* WC in P-6m2, randomly distributed substitutional Si on W sites, 24% of W sites, equivalent to 11.8 per 100 total lattice sites, no thermal vibrations, isotropic average: r2SCAN + Kubo-Greenwood on PBEsol geometries (remark: not checked against measurements; the true value may be far higher, owing to localization; some light atoms bonded to each other) residual (zero-temperature) resistivity 438 uOhm cm, specific residual resistivity of the defects ρ_0/c 37 μΩ cm per % of sites